Simulation summary

r2SCAN predicts that the (111) surface of Ca5AgO6 in C2/m (ending in Ca2O2 over CaAgO2) has an on-site magnetic moment μ of the outermost Ag atoms of 0.31 μ_B. r2SCAN gives the (103) surface of PuPd2Si2 in I4/mmm (ending in Pd over Si) an on-site magnetic moment μ of the outermost Pu atoms of 5.04 μ_B. r²SCAN+U+rVV10 predicts that the (11$\bar{1}$) facet of FeI$_{2}$ in C2/m, #12 (I-terminated, with Fe beneath) has an on-site magnetic moment μ of the outermost Fe atoms of 3.60 μ_B. r2SCAN predicts that the (001) facet of Mn$_{3}$K$_{2}$S$_{4}$ in P2/c, #13 (terminated by a half-occupied layer of K, with Mn beneath) has an on-site magnetic moment μ of the outermost Mn atoms of 4.09 μ_B.